First-principles data

compound  symmetry  method  result
ordered Ta0.5Nb0.5Mo3  P4/mmm  DFT-HSE06  compression modulus 266 GPa
Au2MgSnSr  I-4m2  DFT-PBEsol  mean atomic volume 23.7 Å^3/atom